Computed values

substitutional carbon (C_O) near the interface in an amorphous HfO2-on-In2O3 stack, both layers amorphous, z = 6.4 Å into amorphous In2O3, with z = 0 at interface 1 | TASK (remark: one site in one model; one charge is only metastable; includes a wider rearrangement of the stack; a lower state of another sort isn't counted; an unsure charge correction; the same calculation in HSE06 missed its lab check) | transition level above valence band of amorphous In2O3 (+6/+5): 3.76 eV